DFT results

- Li4Ta4Co4NiGe5 in I-4: DFT-r2SCAN formation energy -0.38 eV per atom